HSE06 predicts that Hf substituting for Ti in TiNb2Ga4 (space group I4/mmm) (1 in 4) has an electronic density of states near the Fermi level (within about 0.4 eV) of 0.265 states/eV per atom.

HSE06+D3(BJ) predicts that Zr_{Hf} (next to 2 Se and 4 Te) in ordered HfS0.25SeTe0.75 (space group P1) (substituted fraction x = 1/8) has an electronic density of states near the Fermi level (within about 0.4 eV) of 0.135 states/eV per atom.

rev-vdW-DF2 gives La2FeZnC (space group P4/mmm) an electronic density of states near the Fermi level (within about 0.4 eV) of 0.749 states/eV per atom.

rVV10 gives PtSSe (space group P-3m1) an electronic density of states near the Fermi level (within about 0.4 eV) of 0.257 states/eV per atom.